Simulation summary

Compound & System & Functional & Remark & Formation energy from the neutral site as built (charge 0) [eV] \\
\hline
regular Si atom (as a self-trapping site) near the interface of SiO2 on Si(001) & 4.0 Å into the amorphous SiO2 from interface 2, at a site bonded to 4 O, Fermi level at the VBM of Si & r²SCAN & one site in one model; not checked against measurements & 0.00 \\